DFT results

RuTc (P-6m2), 99Ru Mössbauer spectrum
functional: r2SCAN
isomer shift against Ru metal (Ru): 0.06 mm/s
quadrupole coupling (Ru): -0.18 mm/s
field gradient Vzz (Ru): -2.36 ×10²¹ V/m²
field gradient's asymmetry (Ru): 0.00

double perovskite RuLa2NaO6, 99Ru Mössbauer spectrum
functional: r2SCAN
isomer shift against Ru metal (Ru): 0.07 mm/s
quadrupole coupling (Ru): 0.10 mm/s
field gradient Vzz (Ru): 1.28 ×10²¹ V/m²
field gradient's asymmetry (Ru): 0.78

Ru2MgGe (Cmcm), 99Ru Mössbauer spectrum
functional: r2SCAN
isomer shift against Ru metal (Ru): -0.46 mm/s
quadrupole coupling (Ru): 0.13 mm/s
field gradient Vzz (Ru): 1.65 ×10²¹ V/m²
field gradient's asymmetry (Ru): 0.66

ZnRuLa2 (Amm2), 99Ru Mössbauer spectrum
functional: r2SCAN
isomer shift against Ru metal (Ru): 0.00 mm/s
quadrupole coupling (Ru): -0.95 mm/s
field gradient Vzz (Ru): -12.3 ×10²¹ V/m²
field gradient's asymmetry (Ru): 0.49

GaRhRu2Sc4 (R-3m), 99Ru Mössbauer spectrum
functional: r2SCAN
isomer shift against Ru metal (Ru): -0.02 mm/s
quadrupole coupling (Ru): -0.23 mm/s
field gradient Vzz (Ru): -2.95 ×10²¹ V/m²
field gradient's asymmetry (Ru): 0.00

RuLiNaO3 (C2/m), 99Ru Mössbauer spectrum
functional: r2SCAN
isomer shift against Ru metal (Ru): -0.27 mm/s
quadrupole coupling (Ru): 0.67 mm/s
field gradient Vzz (Ru): 8.66 ×10²¹ V/m²
field gradient's asymmetry (Ru): 0.00

InRu6La12 (Im-3), 99Ru Mössbauer spectrum
functional: r2SCAN
isomer shift against Ru metal (Ru): 0.04 mm/s
quadrupole coupling (Ru): 0.55 mm/s
field gradient Vzz (Ru): 7.08 ×10²¹ V/m²
field gradient's asymmetry (Ru): 0.75

PdRuCa2N (P4/mmm), 99Ru Mössbauer spectrum
functional: r2SCAN
isomer shift against Ru metal (Ru): -0.06 mm/s
quadrupole coupling (Ru): -1.47 mm/s
field gradient Vzz (Ru): -19.0 ×10²¹ V/m²
field gradient's asymmetry (Ru): 0.00

RuCoW (Ima2), 99Ru Mössbauer spectrum
functional: r2SCAN
isomer shift against Ru metal (Ru): -0.05 mm/s
quadrupole coupling (Ru): 0.40 mm/s
field gradient Vzz (Ru): 5.12 ×10²¹ V/m²
field gradient's asymmetry (Ru): 0.55

SnRu2Mg (P4/mmm), 99Ru Mössbauer spectrum
functional: r2SCAN
isomer shift against Ru metal (Ru): -0.63 mm/s
quadrupole coupling (Ru): -0.08 mm/s
field gradient Vzz (Ru): -1.07 ×10²¹ V/m²
field gradient's asymmetry (Ru): 0.36

RuScBiO6 (P-31c), 99Ru Mössbauer spectrum
functional: r2SCAN
isomer shift against Ru metal (Ru): 0.10 mm/s
quadrupole coupling (Ru): -0.04 mm/s
field gradient Vzz (Ru): -0.54 ×10²¹ V/m²
field gradient's asymmetry (Ru): 0.00

RuNiP6 (C2/m), 99Ru Mössbauer spectrum
functional: r2SCAN
isomer shift against Ru metal (Ru): -0.11 mm/s
quadrupole coupling (Ru): -0.08 mm/s
field gradient Vzz (Ru): -1.09 ×10²¹ V/m²
field gradient's asymmetry (Ru): 0.09

Ga2ZnRu4Sc (P4/mmm), 99Ru Mössbauer spectrum
functional: r2SCAN
isomer shift against Ru metal (Ru): -0.50 mm/s
quadrupole coupling (Ru): -0.24 mm/s
field gradient Vzz (Ru): -3.11 ×10²¹ V/m²
field gradient's asymmetry (Ru): 0.46

RuRbHCl6 (P-1), 99Ru Mössbauer spectrum
functional: r2SCAN+rVV10
isomer shift against Ru metal (Ru): -0.39 mm/s
quadrupole coupling (Ru): 1.19 mm/s
field gradient Vzz (Ru): 15.4 ×10²¹ V/m²
field gradient's asymmetry (Ru): 0.81

Rh6RuTi (P4/mmm), 99Ru Mössbauer spectrum
functional: r2SCAN
isomer shift against Ru metal (Ru): -0.05 mm/s
quadrupole coupling (Ru): 0.16 mm/s
field gradient Vzz (Ru): 2.01 ×10²¹ V/m²
field gradient's asymmetry (Ru): 0.00

Zn2Ru (I41/amd), 99Ru Mössbauer spectrum
functional: r2SCAN
isomer shift against Ru metal (Ru): -0.60 mm/s
quadrupole coupling (Ru): 0.18 mm/s
field gradient Vzz (Ru): 2.37 ×10²¹ V/m²
field gradient's asymmetry (Ru): 0.60

Sn6Ru4Gd (I-42m), 99Ru Mössbauer spectrum
functional: r2SCAN
isomer shift against Ru metal (Ru): -0.50 mm/s
quadrupole coupling (Ru): 0.42 mm/s
field gradient Vzz (Ru): 5.38 ×10²¹ V/m²
field gradient's asymmetry (Ru): 0.18

Ga3Ru2Y (Cmcm), 99Ru Mössbauer spectrum
functional: r2SCAN
isomer shift against Ru metal (Ru): -0.41 mm/s
quadrupole coupling (Ru): -0.61 mm/s
field gradient Vzz (Ru): -7.89 ×10²¹ V/m²
field gradient's asymmetry (Ru): 0.85

RuCo7 (Fm-3m), 99Ru Mössbauer spectrum
functional: r2SCAN
isomer shift against Ru metal (Ru): 0.03 mm/s
quadrupole coupling (Ru): 0.00 mm/s

Ru2NdP2 (I4/mmm), 99Ru Mössbauer spectrum
functional: r2SCAN
isomer shift against Ru metal (Ru): -0.43 mm/s
quadrupole coupling (Ru): 0.18 mm/s
field gradient Vzz (Ru): 2.29 ×10²¹ V/m²
field gradient's asymmetry (Ru): 0.00

ZnRuNiGe (F-43m), 99Ru Mössbauer spectrum
functional: r2SCAN
isomer shift against Ru metal (Ru): -0.56 mm/s
quadrupole coupling (Ru): 0.00 mm/s

BaMg2Ru2O7 (I4/mmm), 99Ru Mössbauer spectrum
functional: r2SCAN
isomer shift against Ru metal (Ru): -0.37 mm/s
quadrupole coupling (Ru): -0.44 mm/s
field gradient Vzz (Ru): -5.62 ×10²¹ V/m²
field gradient's asymmetry (Ru): 0.00

Sr2GaRuO6 (Fm-3m), 99Ru Mössbauer spectrum
functional: r2SCAN
isomer shift against Ru metal (Ru): 0.03 mm/s
quadrupole coupling (Ru): -0.01 mm/s
field gradient Vzz (Ru): -0.145 ×10²¹ V/m²
field gradient's asymmetry (Ru): 0.00

Rh6RuNi (P4/mmm), 99Ru Mössbauer spectrum
functional: r2SCAN
isomer shift against Ru metal (Ru): -0.06 mm/s
quadrupole coupling (Ru): -0.04 mm/s
field gradient Vzz (Ru): -0.57 ×10²¹ V/m²
field gradient's asymmetry (Ru): 0.51

RuIrGa2 (P4/mmm), 99Ru Mössbauer spectrum
functional: r2SCAN
isomer shift against Ru metal (Ru): -0.64 mm/s
quadrupole coupling (Ru): -0.33 mm/s
field gradient Vzz (Ru): -4.30 ×10²¹ V/m²
field gradient's asymmetry (Ru): 0.00

RuMg2Ge (P63/mmc), 99Ru Mössbauer spectrum
functional: r2SCAN
isomer shift against Ru metal (Ru): -0.28 mm/s
quadrupole coupling (Ru): -0.31 mm/s
field gradient Vzz (Ru): -3.94 ×10²¹ V/m²
field gradient's asymmetry (Ru): 0.00

BeRu2W (Fm-3m), 99Ru Mössbauer spectrum
functional: r2SCAN
isomer shift against Ru metal (Ru): -0.16 mm/s
quadrupole coupling (Ru): 0.00 mm/s

RuAgSbO6 (C2/c), 99Ru Mössbauer spectrum
functional: r2SCAN
isomer shift against Ru metal (Ru): 0.08 mm/s
quadrupole coupling (Ru): 0.20 mm/s
field gradient Vzz (Ru): 2.57 ×10²¹ V/m²
field gradient's asymmetry (Ru): 0.63

ScRu2GaC (Cmcm), 99Ru Mössbauer spectrum
functional: r2SCAN
isomer shift against Ru metal (Ru): -0.23 mm/s
quadrupole coupling (Ru): -0.48 mm/s
field gradient Vzz (Ru): -6.22 ×10²¹ V/m²
field gradient's asymmetry (Ru): 0.53

Zn2IrRuCo2Ta2 (P-4m2), 99Ru Mössbauer spectrum
functional: r2SCAN
isomer shift against Ru metal (Ru): -0.12 mm/s
quadrupole coupling (Ru): 0.02 mm/s

Ru2ThGe2 (I4/mmm), 99Ru Mössbauer spectrum
functional: r2SCAN
isomer shift against Ru metal (Ru): -0.43 mm/s
quadrupole coupling (Ru): 0.04 mm/s
field gradient Vzz (Ru): 0.55 ×10²¹ V/m²
field gradient's asymmetry (Ru): 0.00

RuRh8 (I4/mmm), 99Ru Mössbauer spectrum
functional: r2SCAN
isomer shift against Ru metal (Ru): -0.04 mm/s
quadrupole coupling (Ru): -0.02 mm/s
field gradient Vzz (Ru): -0.27 ×10²¹ V/m²
field gradient's asymmetry (Ru): 0.00